Calculated properties

compound	case	method	remark	out-of-plane electric field in the film (negative when opposite to the polarization) [MV/cm]
short-circuited Rh/o-Hf₀.₅Zr₀.₅O₂/Rh heterostructure (polar Pca2_1 phase, all layers (111)-oriented)	6 cation planes thick, ordered alloy, fcc Rh strained to fit the film, abrupt single-domain model, polarization counted from cubic fluorite, with 1/2 O removed and 1/2 F added for each outermost cation at its top interface, polarized toward the top interface	PBEsol on r2SCAN+rVV10 geometries	not checked against measurements	-0.3
a shorted capacitor of polar (Pca21) Hf0.5Zr0.5O2 (001) between W(110) electrodes	8 cation planes thick, ordered alloy, bcc W strained to fit the film, abrupt single-domain model, polarization counted from cubic fluorite, with Sc in place of all the outermost cations and 1/2 O removed for each outermost cation at its top interface, polarized toward the top interface	RPBE on r2SCAN+rVV10 geometries	not checked against measurements; the film became distorted at an interface	-3.0
ferroelectric Pca2_1 Hf₀.₅Zr₀.₅O₂(001) film sandwiched between Mo(110) electrodes under short-circuit conditions	8 cation planes thick, ordered alloy, bcc Mo strained to fit the film, abrupt single-domain model, polarization counted from cubic fluorite, with 1/6 O removed for each outermost cation at its top interface, polarized toward the top interface	LDA on r2SCAN+rVV10 geometries	not checked against measurements	0.3